First-principles data

Q: What does BEEF-vdW give for Hf2ScLuGe8 in Cm?
A: The mean atomic volume is 18.8 Å³ per atom.

Q: What does MS1 give for SrMg2PAs in Cm?
A: The mean atomic volume is 24.4 Å³ per atom.

Q: What does PET-OMat-S (machine-learned potential) give for Pd2CuAl3 in P4/mmm?
A: The mean atomic volume is 14.2 Å³ per atom.

Task: estimate the PET-OMat-S (machine-learned potential) result for Au2Ca4SbP in P2/m.
Answer: mean atomic volume 24.9 Å³ per atom